DFT results

- SnThSe [P4/nmm, #129]: r2SCAN volumetric mass density 8.92 g/cm³, decomposition energy (negative if stable) -95 meV per atom, atomisation energy per atom 5.31 eV/atom, density of states at the Fermi level 0.22 per eV per atom